{"compound": "Si(100)-(2×1), with one H on each dimer atom, then modified (H replaced by F: 6.8 per nm²)", "system": "recoil ejection of F from the surface, kick along the outward normal to the F atom, which has 1 F-Si bond to the surface and is outermost, 1.18 nm² cell at 0 K", "method": "HSE06 on r2SCAN geometries", "remark": "the same calculation in r2SCAN missed its lab check on differences between elements' cohesive energies", "unrelaxed removal energy of neutral F (all atoms fixed) [eV]": 5.61}